According to PBEsol, a single W adatom on bare C54-TiSi2(001) (unreacted with the surface) (remark: the same calculation in r2SCAN+rVV10 missed its lab check; rests on an intact structure that is metastable against reacting with the surface; the thin slab distorts; the surface is metastable, as it has a lower form) has a binding energy against the free atom (positive if bound) of 6.02 eV.